DFT results

The neutral point defect V_Cu (site 1 of 4) in Cu7Pd [Pmmm, No. 47] (32-atom cell) was studied in LDA, where its average outward movement of the atoms coordinating the defect site equals -0.031 Å and its largest displacement of a host atom equals 0.051 Å. Within GGA-PBE, the Mo3NbTa(11-20) surface [R3m, No. 160] (6.8 Å film) is found to have an average nearest-neighbor distance of 2.692 Å, a slab thickness between the outermost nuclei of 4.538 Å and a smallest interatomic separation of 2.646 Å.